First-principles data

Compound, Symmetry, System, Functional, Result
aluminum monotelluride, P63/mmc, -, rev-vdW-DF2, magnetization M 0.00 μ_B/atom
Ti2NbPd, P4/mmm, (110) surface, r2SCAN, E_surf 2.11 J/m^2
CaCo3O13P3, P21/m, -, r2SCANh, magnetization M 0.00 μ_B/atom
Au4CePd7, P-1, (-121) face, r2SCAN, work function 4.51 eV